Simulation summary

| formula | system | method | remark | result |
|---|---|---|---|---|
| amorphous InZnO_x (In/Zn = 1/1) | O atom (neighbours Zn at 1.98 Å (which has 4 O), Zn at 1.98 Å (3 O), Zn at 2.08 Å (6 O), In at 2.23 Å (6 O); 2.5 Å from the defect) at an O vacancy holding one H (charge -1; as H on metal; the missing O was bonded to 1 In and 3 Zn; nearest metals Zn at 2.2 Å, Zn at 2.2 Å, Zn at 2.2 Å, In at 2.3 Å and Zn at 2.7 Å) | r²SCAN | not checked against measurements; a learned potential made the glass; it may ionize in a larger cell; metals trap two of the electrons, and in HSE06 such forms are almost never as stable as charge +1; without the cell's charged background, about 0.2 eV higher per unit of positive charge; with the core hole its sign may differ | initial-state ΔBE(O 1s) vs. the O mean in the defect-free film 0.06 eV; initial-state contribution to the O 1s binding energy shift, referenced to the same atom with no defect present 0.40 eV |
| m-HfO2(001), clean surface | etch step *HfF3 + HF(g) → *HfF3-F + H (on 1 OH), where F is shared with Hf (HF splitting its H-F bond; once the site has reacted with 3 HF), 1.06 nm² slab cell | r2SCAN+rVV10 | the surface is metastable, as it has a lower form | ZPE correction to the adsorption energy before reaction 0.08 eV; zero-point energy correction to the reaction energy, from separated reactants to product 0.14 eV |
| hydroxylated ZnO(10-10) surface of wurtzite with 3.0 terminal OH, 3.0 bridging OH and 3.0 H2O molecules per nm² | surface O atom (bonded to 3 Zn, and to Al of the adsorbate; 1.5 Å below the adsorbate-free surface's top heavy atom) beside the adsorbed product of the step O-H* + AlCl3 → O-AlCl2* + HCl, surface coverage 0.75 nm⁻² | HSE06 ΔSCF on r2SCAN+rVV10 geometries | its lab check passed, but had no case like this; the product may have lower forms | O 1s binding energy (referenced to the vacuum level of the adsorbate-free surface, calibrated to one measured line) 535.99 eV; O 1s binding energy shift relative to the substrate peak 1.04 eV |
| splitting of chemisorbed CH3N(CH3)CH2CHNCH3 into adsorbed CH3N(CH3)CH2CHNCH2 and a hydrogen adatom on Al-terminated NiAl(100) | - | r2SCAN+rVV10//rev-vdW-DF2 | not checked against measurements | reaction energy E_rxn, non-interacting separate adsorbates 0.06 eV |